Computed values

At the r2SCAN+rVV10 level, a neutral As atom on N's site in otherwise bare AlN(0001) with a 2x2 array of Al adatoms (lateral cell size 1.00 nm²) (remark: includes a rearrangement of the surface) shows a Hirshfeld charge of the As atom (in the second atomic layer) of -0.17 e and a Hirshfeld charge of the As atom (in the fourth atomic layer) of -0.16 e.